Simulation summary

[HSE06] Cs2RbBiCl6 (R-3): calculated Eg = 5.00 eV